β-ZrSi
functional: r²SCAN with spin–orbit coupling
remark: not checked against measurements
electron-phonon coupling constant λ: 0.169
transport electron-phonon coupling constant λ_tr (along a): 0.162
transport electron-phonon coupling constant λ_tr (along b): 0.170
transport electron-phonon coupling constant λ_tr (along c): 0.168
logarithmic average phonon energy ω_log: 25.3 meV

lithium- and titanium-codoped wurtzite GaN, with 12.5% and 25% of cation sites occupied, respectively, σ = 0, single SQS configuration, Ga30Ti12Li6N48
functional: DFT-PBEsol
remark: not checked against measurements
static permittivity perpendicular to c (at fixed strain): 12.21
static permittivity along c (at fixed strain): 17.20